Calculated properties

c-indium oxide, Fe on the In site (Fe_In), charge 0, spin 5/2, on the In site with 6 O at a mean 2.19 Å, about C2 symmetry, nucleus: In with 6 O at 2.13 to 2.24 Å, 3.82 Å from the atom with the most spin, mean of 2 alike
functional: r2SCAN on HSE06 geometries
e²Qq/h of ¹¹⁵In: 140 MHz
Voronoi spin population of the atom: 0.003 electrons